DFT results

With DFT (r2SCAN), we obtain for Sc₂ZrNiCu₂In₃ (Amm2, no. 38) a field gradient Vzz (Cu) of 2.29 ×10²¹ V/m², a field gradient's asymmetry (Cu) of 0.59, a quadrupole coupling size (Cu) of 12.2 MHz and a highest NQR line (Cu) of 6.43 MHz. With DFT (r2SCAN), we obtain for Ca2Au3Si (Pmm2) (remark: metallic, and in good metals electrons carry most of the heat) a bulk over shear modulus of 2.35, a longitudinal sound speed of 3.50 km/s, a transverse sound speed of 1.82 km/s, a mean sound speed of 2.04 km/s, a Debye temperature of 217 K and a minimum lattice thermal conductivity of 0.51 W/(m K). With DFT (r2SCAN), we obtain for Ca₂Au₃GaGe₄ (P-4m2, no. 115) a states at Fermi level with spin-orbit coupling of 0.22 per eV per atom. Calculations on Cs₂TlZn₂F₇ (I4/mmm, no. 139) with DFT (r2SCAN) yield a formation energy of -2.63 eV per atom. Calculations on CaZn2BiSb (P3m1) with r²SCAN+rVV10 yield a bulk modulus of 48 GPa. Calculations on SrIn2USe4 (P2/m) with r²SCAN+rVV10 yield a nearest neighbours (U–Se) of 2.80 Å, a nearest neighbours (Sr–Se) of 3.07 Å and a nearest neighbours (In–Se) of 3.16 Å. Calculations on C18H14Br4N2O6 (P-1) with r²SCAN+rVV10 yield a formation energy of -0.29 eV per atom. With DFT (r2SCAN), we obtain for FeNi₂AuN (P4/mmm, no. 123) an absorption of a small sphere in water (400 to 700 nm) of 16 μm²/μm³ and an absorption of a small sphere in water (700 to 1350 nm) of 5.4 μm²/μm³. With DFT (r2SCAN), we obtain for Ti6CuC4 (Cmcm) a states at the Fermi level of 0.37 per eV per atom. With DFT (r2SCAN), we obtain for Fe2CoPt (P4/mmm) (remark: metallic, and in good metals electrons carry most of the heat) a bulk over shear modulus of 2.42, a longitudinal sound speed of 5.17 km/s, a transverse sound speed of 2.67 km/s, a mean sound speed of 2.99 km/s, a Debye temperature of 381 K and a minimum lattice thermal conductivity of 1.1 W/(m K). With DFT (r2SCAN), we obtain for PbRhPuO6 (P-31c) a hole mass (in the ab plane) of 5.7 m_e and a hole mass (along c) of 5.1 m_e. With DFT (r2SCAN), we obtain for RbAuH4 (C2/c) an electrons per atom (filled shells, Rb 4p) of 6.0, a band centre from the valence band top (filled shells, Rb 4p) of -9.03 eV, an electrons per atom (filled shells, Au 5d) of 9.4, a band centre from the valence band top (filled shells, Au 5d) of -2.77 eV, an electrons per atom (filled shells, H 1s) of 1.3 and a band centre from the valence band top (filled shells, H 1s) of -1.67 eV. Calculations on NiMnTe₂ (P2₁/c, no. 14) with r²SCAN+rVV10 yield a field gradient Vzz (Ni) of 2.25 ×10²¹ V/m², a field gradient's asymmetry (Ni) of 0.45, a quadrupole coupling size (Ni) of 8.80 MHz, a highest NQR line (Ni) of 4.55 MHz, a field gradient Vzz (Mn) of 2.93 ×10²¹ V/m² and a field gradient's asymmetry (Mn) of 0.35. Calculations on Na2AgScF6 (R3) with hybrid DFT (HSE06) yield a calculated band gap of 5.23 eV. With DFT (r2SCAN), we obtain for Li₂PHSe₄ (Pmn2₁, no. 31) an electron density of states mass of 1.2 m_e, an effective density of conduction states at 300 K of 3.3e+19 per cm³, a distance to the next conduction band of 0.00 eV, a hole mass of 1.2 m_e, a hole density of states mass of 1.2 m_e and an effective density of valence states at 300 K of 3.5e+19 per cm³. Calculations on V (Pmma, no. 51) with DFT (r2SCAN) (remark: elastically unstable) yield a density of 6.32 g/cm³. In experiments on V (bcc, Im-3m), the density is 6.1 g/cm³. Calculations on SrCu12 (I4/mmm) with DFT (r2SCAN) yield a mean Bader basin volume (Sr) of 16.6 Å³ and a mean Bader basin volume (Cu) of 13.2 Å³. With DFT (r2SCAN), we obtain for Ni₈Ru (I4/mmm, no. 139) a formation energy of 0.04 eV per atom. With DFT (r2SCAN), we obtain for Ta3Fe (Pm-3n) a volume of 16.5 Å³ per atom. With DFT (r2SCAN), we obtain for HfMn₂Al₁₀ (Cmcm, no. 63) a states at Fermi level with spin-orbit coupling of 0.48 per eV per atom and a cohesive energy with spin-orbit coupling of 3.94 eV/atom. With r²SCAN+U+rVV10, we obtain for InPuVCl₆ (P-31c, no. 163) a nearest neighbours (V–Cl) of 2.50 Å, a nearest neighbours (Pu–Cl) of 2.73 Å and a nearest neighbours (In–Cl) of 3.12 Å. With DFT (r2SCAN), we obtain for Y₂O₂Te (P6₃/mmc, no. 194) an electrons per atom (filled shells, Te 5p) of 4.7 and a band centre from the valence band top (filled shells, Te 5p) of -2.57 eV. Calculations on Ca₃Ni₂Si₄ (C2/m, no. 12) with DFT (r2SCAN) yield an electrons per atom (filled shells, Ni 3d) of 9.0, a band centre from the Fermi level (filled shells, Ni 3d) of -1.98 eV, an electrons per atom (filled shells, Si 3p) of 3.4 and a band centre from the Fermi level (filled shells, Si 3p) of -2.80 eV. With DFT (r2SCAN), we obtain for TmPd₂Si₂ (I4/mmm, no. 139) an elastic constant (C11) of 210 GPa, an elastic constant (C12) of 82.8 GPa, an elastic constant (C13) of 128 GPa, an elastic constant (C33) of 236 GPa, an elastic constant (C44) of 67.2 GPa and an elastic constant (C66) of 45.2 GPa. With DFT (r2SCAN), we obtain for Zr₂Cu₂Au (P4/mbm, no. 127) an electrons per atom (filled shells, Zr 4d) of 3.2, a band centre from the Fermi level (filled shells, Zr 4d) of -2.17 eV, an electrons per atom (filled shells, Cu 3d) of 9.6, a band centre from the Fermi level (filled shells, Cu 3d) of -3.66 eV, an electrons per atom (filled shells, Au 5d) of 9.6 and a band centre from the Fermi level (filled shells, Au 5d) of -5.00 eV. With hybrid DFT (HSE06), we obtain for Ac₃AgCo₂O₉ (Cc, no. 9) a calculated least direct gap of 1.62 eV and a calculated band gap with spin-orbit coupling of 1.56 eV. With DFT (r2SCAN), we obtain for Hf3NbN (Pm-3m) a permittivity at 633 nm (ε1) of -3.4 and a permittivity at 633 nm (ε2) of 20. With DFT (r2SCAN), we obtain for SrCaSiO4 (P21/m) an elastic constant (C11) of 148 GPa, an elastic constant (C12) of 34.8 GPa, an elastic constant (C13) of 65.6 GPa, an elastic constant (C22) of 105 GPa, an elastic constant (C23) of 42.4 GPa and an elastic constant (C33) of 181 GPa. Calculations on KUVCl₆ (P-31c, no. 163) with r²SCAN+U+rVV10 yield an other spins edge below the valence band top of 3.89 eV and an other spins edge above the conduction band bottom of 0.57 eV. Calculations on LaPd₆In₆ (Immm, no. 71) with DFT (r2SCAN) yield a colour CIELAB (L*) of 81, a colour CIELAB (a*) of -2, a colour CIELAB (b*) of 7 and a colour CIELAB (C*) of 7. Calculations on Sr₂GaSnBi (Pmmn, no. 59) with r²SCAN+rVV10 yield a band centre from the Fermi level (filled shells, Sn 5p) of -1.84 eV, an electrons per atom (filled shells, Bi 6s) of 1.7, a band centre from the Fermi level (filled shells, Bi 6s) of -10.66 eV, an electrons per atom (filled shells, Bi 6p) of 4.4 and a band centre from the Fermi level (filled shells, Bi 6p) of -1.79 eV. With r²SCAN+rVV10, we obtain for Ba₆Pt₂HI₃ (C2/m, no. 12) a volume of 37.0 Å³ per atom.